[r2SCAN meta-GGA] Hf2PbSrO6 [Imm2, No. 44]: directional harmonic mean hole mass ⟨1/m_h*⟩⁻¹ = 1.847 mₑ
[r²SCAN+D3(BJ)] BiAl4AsSb2 [R3m, No. 160]: directional harmonic mean hole mass ⟨1/m_h*⟩⁻¹ = 0.158 mₑ
[PBE0] Ca3SeO6 [R-3]: computed E_gap = 5.9 eV
[AM05] Ni3FeZr8 [P422, No. 89]: computed E_gap = 0.0 eV
[PBEsol+D3(BJ)] AlInO3 [R3m, No. 160]: elastic tensor component C33 = 332.9 GPa, elastic tensor component C44 = 104.4 GPa, Poisson's ratio (Hill) = 0.305, longitudinal wave velocity of the polycrystalline aggregate = 7.328 km s⁻¹, transverse elastic wave velocity in the polycrystal = 3.884 km s⁻¹, θ_D from the mean sound velocity = 582.6 K
[r2SCAN meta-GGA] Al4In2P5As [P3m1, No. 156], on the lattice of In2Al4P5Sb: average nearest-neighbor distance = 2.441 Å, average of the 4 shortest interatomic distances from the As site = 2.533 Å
[SevenNet-0 (machine-learned potential)] VWGe2Si2 [Cm, No. 8]: formation energy from the elements = -0.3 eV atom⁻¹
[PET-OMAD-S+D3(BJ) (machine-learned potential)] HfSn2S3Se3 [P3m1]: lowest optical-branch frequency at the BZ center (negative for an imaginary mode) = 26.27 cm-1
[GFN1-xTB (tight binding)] fcc Pt, +3% uniaxial strain along [111], other dimensions held: E_strain = 7.244 meV atom⁻¹, tension-positive uniaxial stress = 4.123 GPa
[DFT (PBEsol)] CdSr2BaTe4 [Cmmm, No. 65]: directional harmonic mean hole mass ⟨1/m_h*⟩⁻¹ = 0.312 mₑ, VRH shear modulus G = 17.17 GPa, Hill Young's modulus E_H = 44.77 GPa, Poisson's ratio (Hill) = 0.304, longitudinal wave velocity of the polycrystalline aggregate = 3.321 km s⁻¹
[r2SCAN meta-GGA] Ag2CaBaAsP [C2/m, No. 12]: average volume per atom = 24 Å³/atom
[AM05] Al4Cu5Ta [P4/mmm, No. 123], on the lattice of TaRu5Al4: mean density of states in a window of roughly ±0.2 eV centred on E_F = 0.272 states/eV per atom
[DFT-LDA] PbCa3Te2Br4 [Pm, No. 6]: directional harmonic mean hole mass ⟨1/m_h*⟩⁻¹ = 0.691 mₑ
[optB88-vdW] Al5N2P2Sb [R3m] (remark: doubtful): mean density of states in a window of roughly ±0.2 eV centred on E_F = 0.220 states/eV per atom
[DFT (PBEsol)] Cs2Rb2BeAsP [R3m], +0.75% biaxial strain in the (0001) plane (remark: doubtful): static relative permittivity = 9
[DFT (PBEsol)] La2Pt [I4/mcm], on the lattice of La2Ni: ρ_ph(300 K) in the ab plane = 112.6 uOhm cm, phonon-limited resistivity along the c axis at 300 K = 66.67 uOhm cm, λ_ep = 1.069, mean free path of electrons at 300 K = 1.737 nm